{"compound": "Fe2Pt2Cu3Ni3", "space_group": "Pm", "method": "r²SCAN", "remark": "doubtful: it includes the strain energy of another functional's geometry", "formation energy referenced to the R3m phases of FePtNi3 and FePtCu3 [meV/atom]": 25.19}